Simulation summary

## BaAlGe3(112) in I4mm
PBEsol results
surface energy per unit area: 0.7 J/m2

## KSr3Ta4O12(301) in Im-3
r2SCAN results
surface energy per unit area: 1.3 J/m2

## PoO2 in Pa-3, (111) surface
r2SCAN results
remark: perhaps lowered by a distortion
surface energy per unit area: 0.5 J/m2

## Ta2W2B(131) in Cmcm
r2SCAN results
surface energy per unit area: 3.5 J/m2

## BiV3O9 in C2/m, (11-1) surface
r2SCAN+rVV10 results
surface energy per unit area: 0.5 J/m2

## AgCd3 in I4/mmm, (112) surface
r2SCAN results
surface energy per unit area: 0.5 J/m2

## Mn2Si(111) in P4/nmm
r2SCAN results
surface energy per unit area: 1.6 J/m2

## AlGe8Sb(01-15) in R3m
r2SCAN+rVV10 results
surface energy per unit area: 1.1 J/m2

## ScBC in P63/mmc, (10-12) surface
r2SCAN results
surface energy per unit area: 1.9 J/m2

## CaY6SbS7(100) in F-43m
r2SCAN results
surface energy per unit area: 0.5 J/m2

## marcasite-type RuTe2(001)
r2SCAN results
surface energy per unit area: 1.1 J/m2

## Li3Cd(111) in Pm-3m
r2SCAN results
surface energy per unit area: 0.6 J/m2

## Mo3Ir in Pm-3n, (210) surface
PBEsol results
surface energy per unit area: 3.1 J/m2

## TiO2 in P321, (11-21) surface
r2SCAN results
surface energy per unit area: 1.0 J/m2
experiment: TiO2 (rutile, P42/mnm): mean surface energy = 2.2 J/m² (calorimetry)

## KSn2Br5(101) in I4/mcm
r2SCAN+rVV10 results
surface energy per unit area: 0.2 J/m2

## Cs2TlP7(010) in Cm
r2SCAN+rVV10 results
surface energy per unit area: 0.2 J/m2

## MgZn2As2(20-21) in P-3m1
r2SCAN+rVV10 results
surface energy per unit area: 0.7 J/m2

## ullmannite-type BiIrTe(211)
r2SCAN+rVV10 results
remark: may be polar
surface energy per unit area: 1.4 J/m2

## Cu4Se3S in P3m1, (0001) surface
r2SCAN+rVV10 results
surface energy per unit area: 0.2 J/m2

## SnTe3O8 in Ia-3, (100) surface
r2SCAN+rVV10 results
surface energy per unit area: 0.8 J/m2

## CaNiCo2O6(312) in Cmcm, ISPIN = 1
r2SCAN+rVV10 results
surface energy per unit area: 1.8 J/m2

## Cs2MgTiMo4O16(-111) in P-1
r2SCAN results
surface energy per unit area: 0.4 J/m2

## ordered Hf0.5Zr0.5SeS2(102) in Pm
r2SCAN+rVV10 results
surface energy per unit area: 0.3 J/m2

## Zr3S2(20-23) in P63/mmc
r2SCAN results
surface energy per unit area: 1.8 J/m2

## Ti2ReC3(10-11) in P63/mmc
r2SCAN results
surface energy per unit area: 2.6 J/m2

## PtSnO4(110) in P-421m
r2SCAN results
surface energy per unit area: 1.5 J/m2

## LaNiC(001) in P42/mmc, ISPIN = 1
r2SCAN results
surface energy per unit area: 1.6 J/m2

## ordered CdTe0.875Se0.125(110) in F-43m, alternative slab cut
r2SCAN+rVV10 results
surface energy per unit area: 0.5 J/m2

## Zr4N3(201) in P4/mmm
PBEsol results
surface energy per unit area: 1.9 J/m2

## SiBCP in P3m1, (10-12) surface
r2SCAN results
remark: may be polar
surface energy per unit area: 2.7 J/m2

## LuZrHgTl5 in P4/mmm, (001) surface
r2SCAN results
surface energy per unit area: 0.6 J/m2

## TaRe5Te8(100) in P1
r2SCAN+rVV10 results
surface energy per unit area: 0.4 J/m2